First-principles data

| Crystal | Space group | System | Functional | Surface energy per unit area [J/m²] |
|---|---|---|---|---|
| Mn3Fe | P1 | (1-10) surface | DFT (r2SCAN) | 1.87 |